First-principles data

Q: What does PBE give for tetragonal intermetallic Mn3Co3Sn2 [P4mm] (+2.25% uniaxial strain along [100]) (remark: not the ground state)?
A: The density of states within about 0.2 eV of the Fermi energy is 1.081 states/eV per atom, the spin polarization near the Fermi level is -35.26 % and the max. atomic spin moment ms is 2.730 μB.

Task: estimate the PBE result for monoclinic SnPb5S4Se2 [C2/m] (+1.5% uniaxial strain along [010]).
Answer: strain energy per atom 1.108 meV/atom and σ (uniaxial, tension positive) 0.881 GPa

Q: What does PBE+D3(BJ) give for tetragonal ordered AgIn0.5Ga0.5S2 [I-4] (-1.6% uniaxial strain along [001])?
A: The strain energy per atom is 0.414 meV/atom and the σ (uniaxial, tension positive) is -0.387 GPa.

Task: estimate the MACE-MPA-0 (machine-learned potential) result for trigonal LaBiSc2O6 (lanthanum bismuth scandium oxide) [P-3m1].
Answer: lowest ω_opt(Γ) (< 0 if imaginary) 37.79 1/cm

Task: estimate the r²SCAN result for tetragonal ordered Sc0.5Al0.5N [P4/mmm] (+2% biaxial strain in the (110) plane).
Answer: calculated direct band gap 1.180 eV

Task: estimate the PBE result for orthorhombic ordered Zr0.5Ti0.5O2 [P2_12_12] (remark: doubtful).
Answer: orientationally averaged effective hole mass (harmonic average) 1.974 mₑ

Q: What does PBE give for Fe4Co3Ni [Cmmm] (+1.5% uniaxial strain along [010], other dimensions held)?
A: The calculated bandgap is 0.00 eV.

Q: What does PET-OMat-S (machine-learned potential) give for tetragonal Zn2Mg6PN [P4/mmm] (on the lattice of Mg6Zn2BN)?
A: The Hill shear modulus is 37.13 GPa, the Young's modulus E in the Hill approximation is 97.24 GPa, the elastic tensor component C11 is 173.2 GPa, the elastic tensor component C12 is 42.08 GPa, the elastic tensor component C13 is 42.30 GPa and the elastic tensor component C33 is 165.6 GPa.

Task: estimate the PET-MAD-S 1.6+D3(BJ) (machine-learned potential) result for a 2D sheet of ordered Cd0.5Mg0.5Cl2 (+0.8% biaxial strain in its plane).
Answer: strain energy per atom 0.754 meV/atom and average in-plane stress σ2D (+ tensile, − compressive) 0.364 N/m

Q: What does HSE06 give for monoclinic CuTe2I [P2_1/c]?
A: The calculated direct band gap is 1.627 eV.
As measured, it has an optical gap of 1.2 eV (single crystal, 298 K, spectral reflectance).

Task: estimate the rev-vdW-DF2 result for trigonal Ge3Ta5C5Sn3 [P3m1].
Answer: formation energy per atom 0.46 eV atom⁻¹

Task: estimate the EAM (force field) result for CoCuAl2 [R3m] (remark: doubtful: it relaxed to a cell whose proportions differ from the given one's by over 8%).
Answer: lowest ω_opt(Γ) (< 0 if imaginary) 89.16 1/cm